First-principles data

Ag5Au2 (space group No. 15) was studied in r²SCAN, where its formation energy equals -0.05 eV/atom.